| crystal | space group | case | functional | remark | result |
|---|---|---|---|---|---|
| tetragonal LaOSbZn | #129 | n-type carriers | r²SCAN+SOC | The undoped crystal's own electrons and holes change the coefficient by 10 μV/K or more up to 10¹⁹ per cm³ at 300 K, up to 10¹⁹ at 600 K and up to 10²⁰ at 900 K, and the second set's often at heavier doping and lower temperature too. Those values hang on the gap, and on giving electrons and holes the same relaxation time. r2SCAN can close a real gap. HSE06 gives these bands a gap of 0.36 eV | Seebeck coefficient at 300 K (doping 1e+18 per cm³) -65 μV/K; Seebeck coefficient at 300 K (doping 1e+19 per cm³) -124 μV/K; Seebeck coefficient at 300 K (doping 1e+20 per cm³) -41 μV/K |
| kappa-Ga<sub>2</sub>O<sub>3</sub> | #33 | p-type conduction | HSE06+SOC | The holes are so heavy that they may hop rather than move in bands, which the calculation assumes | highest power factor over relaxation time (300 K) 7.6 ×10¹⁰ W/(m K² s); highest power factor over relaxation time (600 K) 8.4 ×10¹⁰ W/(m K² s); highest power factor over relaxation time (900 K) 8.9 ×10¹⁰ W/(m K² s) |
| tetragonal barium copper scandium oxide Ba<sub>2</sub>CuScO<sub>4</sub> | #123 | - | DFT-r2SCAN | - | highest phonon frequency 745 cm-1; highest longitudinal phonon frequency at gamma 728 cm-1; mean phonon frequency 263 cm-1; Debye temperature of the mean phonon frequency 505 K; widest phonon gap 32 cm-1; zero point energy 48.9 meV/atom |
| MgCd2S3 | Imm2 | electrons | HSE06+SOC | - | Seebeck coefficient at 600 K (doping 1e+18 per cm³) -388 μV/K; Seebeck coefficient at 600 K (doping 1e+19 per cm³) -199 μV/K; Seebeck coefficient at 600 K (doping 1e+20 per cm³) -64 μV/K |